Calculated properties

Task: estimate the DFT (r2SCAN) result for Mg on Ge's site in alpha-quartz GeO2 in P3121 (net spin 0 μB at charge 0 and 1 μB at charge -1, in a metastable form at charge -1) (remark: it has rearranged away from the named sites; from an extrapolated curve; such values missed their lab check).
Answer: relaxation energy (charge -1, from the geometry of charge 0) 2.10 eV

Task: estimate the DFT (r2SCAN) result for Al-site In near the a-Al₂O₃/a-InGaZnO₄ interface (0.4 Å into the amorphous Al2O3 from interface 2, at a site bonded to 4 O) (remark: one site in one model; shallow levels aren't counted).
Answer: stable charge across the gap of amorphous InGaZnO4 0.00 e

Task: estimate the DFT (r2SCAN) result for a Ga atom (with a share of the trapped electrons; neighbours O at 1.86, 1.91 and 1.93 Å; nearest metal Zn at 2.43 Å; 1.45 Å from the defect) at an O vacancy (charge 0; the missing O was bonded to 1 Ga and 2 Zn; nearest metals Ga at 1.4 Å, Zn at 1.5 Å, Zn at 1.8 Å, Ga at 3.3 Å and Ga at 3.4 Å) in gallium zinc oxide (amorphous, 1 Ga per 1 Zn) (remark: not checked against measurements; a learned potential made the glass; with the core hole its sign may differ).
Answer: initial-state Ga 1s binding-energy shift (relative to its element's mean in the defect-free film) 0.45 eV and initial-state Ga 1s binding-energy shift (relative to the same atom without the defect) 0.27 eV

Q: What does ωB97M-V//r2SCAN+rVV10 give for the reaction Ga(C2H5)2* + F* → Ga vacancy + GaF(C2H5)2(g) at a top Ga atom (originally bonded to 5 F) on five-coordinate site of GaF₃(011̄2) (2.01 nm² cell) (remark: not checked against measurements; a state may be metastable)?
A: The desorption energy of the etch product is 2.66 eV.

Task: estimate the DFT (r2SCAN) result for substitutional Mo on the Si site at the C core of the basal 30° Shockley partial dislocation in SiC in P6₃mc (4H polytype, Burgers vector 1/3⟨1-100⟩, line along ⟨11-20⟩, glide plane (0001), core structure: glide set, with its core atoms paired along the line, one defect per 12.3 Å of line).
Answer: distance from Mo to its nearest atom (in the bulk, charge 0) 2.03 Å, Löwdin charge of Mo (in the bulk, charge 0) 0.96 e, Hirshfeld moment of Mo (in the bulk, charge 0) 1.46 μB and relaxation volume (in the bulk, charge 0) 7.7 Å³

Q: What does DFT (PBEsol) give for substitutional Ni (Ag site) at the 1/2⟨110⟩ dislocation of edge character in Ag in Fm3̄m (Burgers vector 1/2⟨110⟩, line along ⟨112⟩, glide plane (111), one defect per 9.9 Å of line) (remark: the same calculation in r2SCAN missed its lab check)?
A: The binding energy to the dislocation (positive if they attract) is 0.17 eV.

Q: What does hybrid DFT (HSE06) give for Sn-site Rh in cassiterite (SnO₂) (charge 0, spin 1/2, about D2h symmetry, nucleus: Rh with 6 O at 1.97 to 2.01 Å, part of the defect and with the most spin) (remark: transition-metal guests' couplings missed their lab check; the orbital term is left out, and may be large)?
A: The isotropic ¹⁰³Rh hyperfine coupling a is 41.0 MHz and the axial ¹⁰³Rh hyperfine coupling b (A∥ = a + 2b) is 23.6 MHz.

Task: estimate the LAK on r2SCAN geometries result for an O atom (bonded to 1 In, 1 Ga and 2 Zn at 1.89 to 2.30 Å) in a-InGaZnO (In:Ga:Zn = 1:2:1) (defect-free, quenched sample 7) (remark: such values missed their lab check; a learned potential made the glass).
Answer: quadrupole coupling C_Q of ¹⁷O -3.35 MHz

Task: estimate the r2SCAN+rVV10 result for the reaction CoCp2 → Co(C5H5)* + C5H5* (dissociative adsorption) on bare TiN(100) (1.16 nm² cell) (remark: not checked against measurements; its electronic state is in doubt).
Answer: adsorption energy before reaction (negative if bound) -0.98 eV

Task: estimate the PW6B95-D3(BJ)//ωB97X-D3(BJ) result for the VCl₄·(CH₃)₃CNH₂ adduct preceding gas-phase protolysis to V((CH₃)₃CNH)Cl₃ and HCl (doublet) (remark: not checked against measurements).
Answer: enthalpy at 298 K relative to the separated reactants -69.9 kJ/mol

Task: estimate the HSE06 (partly with r2SCAN force constants) + T-matrix and Boltzmann transport result for interstitial Cu in monoclinic HfO2 in P21/c (charge +1, no free-carrier scattering, 1e20 defects/cm³, averaged over directions) (remark: the same calculation in r2SCAN missed its lab check on dopants that give free carriers; the defect's scattering is probably a little low; the host's anharmonic force constants fit less well than usual; rough, as an atom is too loosely held to be harmonic).
Answer: lattice thermal conductivity at 300 K (free paths limited by boundaries to 20 nm) 4.88 W/(m K), lattice thermal conductivity at 300 K (free paths limited by boundaries to 100 nm) 7.34 W/(m K) and lattice thermal conductivity at 300 K (free paths limited by boundaries to 1000 nm) 9.99 W/(m K)

Task: estimate the harmonic transition-state theory on RPBE//rev-vdW-DF2 result for Ni(CH₂CHCH₂)₂* dissociation to Ni(CH₂CHCH₂)(CH₂CHCH)* and H* on the Ni/Si-terminated NiSi(111) surface at a preadsorbed Ni coverage of 7.8 nm⁻² (1.16 nm² cell) (remark: an adsorbed state may be short-lived; the barrier may be far too high, as the path may not begin at the reactant's lowest pose; a lower path, on which other bonds change too, may exist; may be too fast, as any rise to the separated fragments isn't counted).
Answer: log10 of the forward rate constant in s⁻¹ (200 °C) 0.2, log10 of the forward rate constant in s⁻¹ (300 °C) 2.4 and log10 of the forward rate constant in s⁻¹ (400 °C) 3.9

Task: estimate the r2SCAN-D4/SMD//B3LYP-D4 result for OH⁻-mediated Si–Ge bond scission in the SiGe model cluster SiH₂(GeH₃)-GeH₃ in water (4 further explicit waters, etchant at 1 mol/L, associative path) (remark: this method missed its lab check; no saddle was found, so a constrained structure stands in for it).
Answer: Gibbs energy of the second transition state relative to the separated reactants (Si-Ge breaks, 25 °C) 45.1 kJ/mol

Task: estimate the rev-vdW-DF2 result for the CH₂CH₂CH₂CH₂CH₂ ring adsorbed on Al/Ru-terminated RuAl(110).
Answer: longest C-C bond length within the adsorbate 1.56 Å

Task: estimate the r2SCAN+rVV10 result for Pca2₁ ZrO₂ with Ba on 6.25% and Nb on 12.5% of the cation sites (stress-free, one quasi-random Zr26Nb4Ba2O64 cell).
Answer: mean static permittivity (at fixed strain) 28.8, static permittivity along the long axis a (at fixed strain) 25.0, static permittivity along b (at fixed strain) 31.4 and static permittivity along the polar axis c (at fixed strain) 29.9

Q: What does PBEsol on r2SCAN geometries give for Hf migration by the vacancy mechanism in NiAl in Pm-3m (starting from Hf on Ni's site and a vacancy of Ni, whose lowest pair has Hf moved to Al's site) (remark: not checked against measurements; the host rearranges differently round the pair and the lone vacancy)?
A: The solute-vacancy binding energy (positive if they attract) is 0.35 eV.